First-principles data

Compound, Space group, Case, Functional, Result, measured
Ti2SiGe, No. 11, "hafnium-on-titanium substitution (Hf_Ti) (site 1 of 4), 1 out of 16", PBEsol, lattice parameter a 5.041 Å; b lattice parameter 3.641 Å; cell parameter along the c axis 13.48 Å; average distance from the dopant site to its 7 nearest neighbors 2.673 Å; ΔV/V (per-atom volumes) 1.016 %, -
WMoO6 (tungsten molybdenum oxide), No. 63, "vanadium-on-tungsten substitution, 1 out of 4", PBEsol, lattice parameter a 7.502 Å; b lattice parameter 7.906 Å; cell parameter along the c axis 7.463 Å; average distance from the dopant site to its 5 nearest neighbors 1.828 Å; ΔV/V (per-atom volumes) -0.783 %, -
HfZrNbN3 (hafnium zirconium niobium nitride), No. 156, -, PBE, lattice parameter a 3.204 Å; cell parameter along the c axis 7.799 Å; mass per unit volume 9.690 g/cm3; mean nearest-neighbour (NN) spacing 2.242 Å; min. internuclear distance 2.231 Å, -
SiC, Pmm2, under +2.4% of biaxial strain in the (010) plane, PBE, lattice parameter a 2.970 Å; b lattice parameter 6.683 Å; cell parameter along the c axis 4.484 Å, -
ZnSiO3, No. 12, -, PBEsol, lattice parameter a 12.20 Å; b lattice parameter 2.822 Å; cell parameter along the c axis 5.727 Å; mass per unit volume 4.945 g/cm3; mean nearest-neighbour (NN) spacing 1.766 Å; conventional unit-cell parameter β 105.4 degrees, "ZnSiO3 (ilmenite, R-3): density 5.253 g/cm³ (X-ray density, powder X-ray diffraction)"
Mg4TeSe3, No. 215, -, PBEsol, lattice parameter a 6.061 Å, -
In3P2Sb, No. 156, -, PBEsol, lattice parameter a 4.303 Å; cell parameter along the c axis 10.59 Å, -
ScSi2TaO8, No. 119, -, PBE, lattice parameter a 6.549 Å; cell parameter along the c axis 5.958 Å, -
LaNi4Ga intermetallic, No. 187, -, PBEsol, lattice parameter a 5.111 Å; cell parameter along the c axis 3.827 Å; mass per unit volume 8.507 g/cm3; mean nearest-neighbour (NN) spacing 2.497 Å; mean bond length at the Ga site for 6-fold coordination 2.433 Å, -
Al4P2AsSb, P-42m, "Se substituting for P, 1 in 8", PBE, lattice parameter a 5.759 Å; cell parameter along the c axis 5.746 Å; average distance from the dopant site to its 4 nearest neighbors 2.589 Å; ΔV/V (per-atom volumes) 0.695 %, -
YZnSiN3, No. 9, -, r2SCAN, lattice parameter a 10.10 Å; b lattice parameter 5.771 Å; cell parameter along the c axis 5.086 Å; mass per unit volume 5.026 g/cm3; mean nearest-neighbour (NN) spacing 1.861 Å; conventional unit-cell parameter β 90.63 degrees, -
Pt3PdSi4 (platinum palladium silicide), No. 6, "gold-on-palladium substitution (Au_Pd), 1 out of 4", PBE, lattice parameter a 5.668 Å; b lattice parameter 3.627 Å; cell parameter along the c axis 6.010 Å; average distance from the dopant site to its 10 nearest neighbors 2.744 Å; ΔV/V (per-atom volumes) 0.924 %, -